Calculated properties

Zr5Sc4 [I4/mmm], (110) face, 13.5-Å-thick slab by WC (remark: doubtful: it includes the strain energy of another functional's geometry) -> surface energy 1.2 J/m²
Sr2Ca2SbBiO [I4mm], (100) face, 4.8-Å-thick slab by r2SCAN+rVV10 -> surface energy 0.9 J/m²
InPS2Se2 [C2], (100) surface, 11.8 Å film by r2SCAN (remark: doubtful: it includes the strain energy of another functional's geometry) -> surface energy 0.4 J/m²
Zn2HgS2Se [R3m], (11-20) face, 7.9-Å-thick slab by LDA (remark: doubtful: it includes the strain energy of another functional's geometry) -> surface energy 0.4 J/m²
Ni5Pt [P4/mmm], (110) face, 7.3-Å-thick slab by MEAM (force field) -> surface energy 1.9 J/m²
AgMg3Sr4 [P4/mmm], (110) face, 11.4-Å-thick slab by HISS (remark: doubtful: it includes the strain energy of another functional's geometry) -> surface energy 0.5 J/m²
Ta3HfSi2 [Fmm2], (110) face, 6.6-Å-thick slab by PBEsol -> surface energy 2.7 J/m²
CuMoTi2 [Fm-3m], (110) face, 4.3-Å-thick slab by EAM (force field) -> surface energy 1.6 J/m²
ZrTi2C3 [I4/mmm], (110) surface, 8.9 Å film by r2SCAN -> surface energy 1.6 J/m²
PtRh8 [I4/mmm], (100) face, 8.1-Å-thick slab by TM (remark: doubtful: it includes the strain energy of another functional's geometry) -> surface energy 3.0 J/m²
VPt5Ni6 [Immm], (001) surface, 16.9 Å film by r2SCAN -> surface energy 2.1 J/m²
CuGdOSe [P4/nmm], (100) face, 3.9-Å-thick slab by LDA+U+SOC (remark: doubtful: it includes the strain energy of another functional's geometry) -> surface energy 0.9 J/m²
Al3BP3As [Pmm2], (010) face, 9.3-Å-thick slab by LDA (remark: doubtful: it includes the strain energy of another functional's geometry) -> surface energy 1.0 J/m²
Sn4AgAuPd2 [P-3m1], (10-10) face, 10.8-Å-thick slab by LDA (remark: doubtful: it includes the strain energy of another functional's geometry) -> surface energy 1.1 J/m²
WVNbTa [F-43m], (110) face, 6.7-Å-thick slab by PET-OMat-S (machine-learned potential) -> surface energy 2.4 J/m²
BiAu2Mg [P4/mmm], (110) face, 7.3-Å-thick slab by r2SCAN -> surface energy 0.6 J/m²
RhIr2 [P-3m1], (10-11) face, 11.0-Å-thick slab by r2SCAN+SOC -> surface energy 3.0 J/m²
SrMg2Ir2 [I4/mmm], (100) surface, 6.5 Å film by PET-OMAD-S (machine-learned potential) -> surface energy 1.2 J/m²
Al2BP2As [I-4m2], (100) surface, 7.3 Å film by PET-MAD-S 1.6+D3(BJ) (machine-learned potential) -> surface energy 1.0 J/m²
Al2Cu3Pd4 [P-3m1], (10-11) face, 9.9-Å-thick slab by BEEF-vdW (remark: doubtful: it includes the strain energy of another functional's geometry) -> surface energy 1.7 J/m²
D0a Ni3Nb, (001) face, 13.5-Å-thick slab by LDA (remark: doubtful: it includes the strain energy of another functional's geometry) -> surface energy 2.9 J/m²
ZnTi2Zr3 [P4/mmm], (110) face, 8.6-Å-thick slab by PBEsol -> surface energy 1.7 J/m²
RhIrTi2 [Cmcm], (001) face, 4.3-Å-thick slab by PBEsol -> surface energy 2.2 J/m²
Cu7Ni3 [C2/m], (010) face, 3.5-Å-thick slab by r2SCAN -> surface energy 2.0 J/m²
PtIr5 [Cmmm], (100) face, 7.7-Å-thick slab by r2SCAN -> surface energy 3.0 J/m²
Mg2SrO3 [Immm], (010) face, 6.2-Å-thick slab by HSE06 -> surface energy 1.0 J/m²
Sc5S6 [C2/m], (010) surface, 5.4 Å film by PBEsol -> surface energy 1.6 J/m²
NiIr3 [P-6m2], (11-20) face, 6.7-Å-thick slab by BLYP (remark: doubtful: it includes the strain energy of another functional's geometry) -> surface energy 2.4 J/m²
Sc3AsS2 [P-3m1], (10-10) face, 9.6-Å-thick slab by LDA (remark: doubtful: it includes the strain energy of another functional's geometry) -> surface energy 1.5 J/m²
Pt2RuSc3 [P-3m1], (10-10) face, 11.8-Å-thick slab by PBEsol -> surface energy 1.7 J/m²
CrAsTe [Pca21], (100) surface, 12.6 Å film by r2SCAN -> surface energy 0.7 J/m²
CdPb4S3Se2 [I4mm], (100) face, 4.2-Å-thick slab by TPSS (remark: doubtful: it includes the strain energy of another functional's geometry) -> surface energy 0.2 J/m²